Computed values

r2SCAN-L predicts that a (010) film of Ca2Ga3Al (about 9 Å thick (on the ordered crystal's own axes), with In for the outermost Al) has a workfunction of 3.75 eV.
DFT-r2SCAN gives the (100) surface of Ti2VC3 [I4/mmm] (6.0 Å film) a ⟨dNN⟩ of 1.998 Å, a height difference between the highest and lowest nuclei in the film of 4.491 Å and a shortest interatomic contact of 1.935 Å.
PBEsol+D3 gives a CsAlSe2(001) slab [C2/c] (11.1 Å thin film) an E_vac − E_CBM of 2.29 eV.
r2SCAN+SOC gives I on the S site (I_S) in BaCu3S3 [R-3] (1 out of 12) (remark: doubtful: the average over energy may be far from the value at the Fermi level itself, and can even change the other way) an electronic DOS in a window of about ±0.4 eV centered on the Fermi energy of 0.511 states/eV per atom.
HISS predicts that the (100) surface of Rh2PtIn [I4/mmm] (8.0 Å film) has a workfunction of 4.94 eV.
DFT-r2SCAN gives a slab model of the (11-20) surface of SrMgZn2Ge2 (approximately 9 Å thick, indexed in the unit cell of the ordered structure) (remark: doubtful: the gap is so narrow that the bands may be crossed or inverted) a computed minimum direct energy gap of 0.225 eV.
HSEsol predicts that a BeZn3Se4(100) slab [I-42m] (11.0 Å thin film) has a computed energy band gap of 1.85 eV.
DFT (LDA) predicts that a neutral Se vacancy (V_Se) (site 2 of 3) in La8P3Se5 [R-3m] (32-atom supercell) has an electronic DOS in a window of about ±0.4 eV centered on the Fermi energy of 0.452 states/eV per atom.
DFT-HSE06 gives Zr2IrPtSi2 [Pmn21] (remark: doubtful: it includes the strain energy of another functional's geometry) an E_f of -1.31 eV atom⁻¹.
DFT-r2SCAN predicts that La2CoNiO5 [P-1] has an E_f of -2.53 eV atom⁻¹.
DFT-HSE06 predicts that SrCuCl4 [I4/mcm] has a net magnetization of 0.17 μB per atom.
OFR2 gives N substituting for C in Nb2CSe2 [P-3m1] (11.1% N) (remark: doubtful: the cells may differ in a second way, such as a distortion that only some of them made, so their differences needn't come from the stated change) an electronic DOS in a window of about ±0.4 eV centered on the Fermi energy of 0.255 states/eV per atom.
DFT-HSE06 predicts that a neutral native O interstitial (O_i) in ZnB2CrO6 [R-3] (40-atom supercell) has an electronic DOS in a window of about ±0.4 eV centered on the Fermi energy of 0.000 states/eV per atom, a net μ_spin per cell of 8 μ_B and a largest local spin magnetic moment μ_spin of 1.847 μ_B.
PET-OMAD-S (machine-learned potential) predicts that a CaTiN2(100) slab [Pmmn] (5.4 Å thin film) has a γ_surf of 1.38 J/m2.
DFT (LDA) gives CoTeI [Pmmn] an E_f of -0.28 eV atom⁻¹.
DFT-PBEsol gives an ordered Cd0.2Zn0.8Se0.4Te0.6(010) slab [Cm] (4.2 Å thin film) an E_vac − E_CBM of 3.26 eV.
DFT (LDA) gives Pt on the Ru site (Pt_Ru) in TaRuCoZn [F-43m] (1 out of 8) an electronic DOS in a window of about ±0.4 eV centered on the Fermi energy of 0.479 states/eV per atom.
DFT-r2SCAN gives a neutral Ti vacancy (V_Ti) in Ti3ZnN [P63/mmc] (relative to the pure elements, supercell of 30 atoms) an E_f of 3.26 eV.
MS-PBEl gives a UTcC2(001) slab [Pnma] (11.0 Å thin film) (remark: doubtful: it includes the strain energy of another functional's geometry) a γ_surf of 2.71 J/m2.
DFT-r2SCAN gives GaAl3N3As [P3m1] an electronic DOS in a window of about ±0.4 eV centered on the Fermi energy of 0.087 states/eV per atom.
DFT-PBEsol gives Mn2V2Cr3Ru [Pmmm] (remark: doubtful) a Poisson's ratio (Voigt–Reuss–Hill average) of 0.278, a longitudinal sound velocity vl (polycrystalline) of 6.787 km/s, a transverse elastic wave velocity in the polycrystal of 3.763 km/s and a θD^el of 547.9 K.
r2SCAN+rVV10 predicts that Rh on the Al site (Rh_Al) in RuAl2 [I4/mmm] (1 out of 18) has an energy of substitution of 0.73 eV.
SevenNet-l3i5 (machine-learned potential) predicts that a MgRuNiAl(110) slab [F-43m] (16.8 Å thin film) has a γ_surf of 1.47 J/m2.
DFT-HSE06 gives CuSbS3 [C2/m] a computed energy band gap of 1.43 eV.